Simulation summary

## XA-type Fe2CoSi
r²SCAN results
mean interband contribution to Im ε between 800 and 2500 nm: 10.3
mean absorption cross section per unit volume of a small sphere in water at wavelengths from 700 to 1350 nm: 5.0 μm² per μm³
mean absorption cross section per unit volume of a small sphere in water at wavelengths from 400 to 700 nm: 12.9 μm² per μm³